trigonal Ba2CaS3 (P-3m1, No. 164) by r2SCAN → a 4.364 Å, lattice constant c 10.77 Å
Pb2CdS3 (Immm) by r2SCAN → a 4.058 Å, b-axis lattice constant 5.896 Å, lattice constant c 12.31 Å, mass density 7.026 g/cc, average nearest-neighbor distance 2.806 Å, shortest interatomic distance d_min 2.730 Å
infinite-layer SrCuO2 (P4/mmm), In substituting for Cu, 1 in 8 by r2SCAN → a 3.971 Å, lattice constant c 3.420 Å, ⟨d_NN⟩ (dopant site, 4-fold coordination) 2.071 Å, relative variation of the volume per atom 2.506 %
triclinic Ag3SbF12 (P-1, No. 2) by r2SCAN → a 5.345 Å, b-axis lattice constant 5.710 Å, lattice constant c 7.916 Å
Ca2Zn3Al (P63/mmc) by r2SCAN → a 5.614 Å, lattice constant c 8.742 Å
hexagonal WSi2, Pt replacing Si, 1/18 substitution by r2SCAN → a 4.651 Å, lattice constant c 6.524 Å, ⟨d_NN⟩ (dopant site, 10-fold coordination) 2.639 Å, relative variation of the volume per atom 1.738 %
monoclinic Lu2Si2O7 (P2_1/c, No. 14) by HSE06 → a 4.709 Å, b-axis lattice constant 10.66 Å, lattice constant c 5.511 Å
trigonal ordered In0.25Ga0.75As0.625Sb0.375 (P3m1, No. 156), Sn replacing Sb (next to 1 Ga and 3 In), 1/9 substitution by r2SCAN → a 4.171 Å, lattice constant c 28.04 Å, ⟨d_NN⟩ (dopant site, 4-fold coordination) 2.687 Å, relative variation of the volume per atom -0.281 %
Ba3Al2GeSi (Imm2) by r2SCAN → a 4.333 Å, b-axis lattice constant 5.151 Å, lattice constant c 19.99 Å, mass density 4.218 g/cc, average nearest-neighbor distance 2.985 Å, shortest interatomic distance d_min 2.555 Å
tetragonal W4Rh5Zn (P4/mmm, No. 123), Ag replacing Rh (site 2 of 3), 10% Ag substitution by r2SCAN → a 2.756 Å, lattice constant c 19.11 Å, ⟨d_NN⟩ (dopant site, 12-fold coordination) 2.814 Å, relative variation of the volume per atom 1.096 %
4H(a)-TaSe2, Ge replacing Se (site 1 of 4), 1/24 substitution by r2SCAN+D3(BJ) → a 3.472 Å, lattice constant c 25.38 Å, ⟨d_NN⟩ (dopant site, 3-fold coordination) 2.559 Å, relative variation of the volume per atom 0.277 %
rhombohedral Sc2CoSnO6 (R3, No. 146), N replacing O (site 1 of 2), 1/24 substitution by r2SCAN → a 5.301 Å, lattice constant c 14.23 Å, ⟨d_NN⟩ (dopant site, 4-fold coordination) 2.085 Å, relative variation of the volume per atom -0.029 %